Computed values

| Crystal | Space group | Functional | Result |
|---|---|---|---|
| SrCu3Ru4O12 | Im-3 | DFT (r2SCAN) | ω_p,mid/ω_p,max (principal values) 1; solar absorptance of a flat surface 65 %; daylight transmittance at a film thickness of 10 nm 56 %; −Re(ε)/Im(ε) at a wavelength of 633 nm 0.00; optical reflectivity at a wavelength of 633 nm 27 %; variation of reflectance R with polarisation at 633 nm 0 points |
| AgScS₂ | R3m, #160 | HSE06+D3 | formation energy -1.45 eV per atom |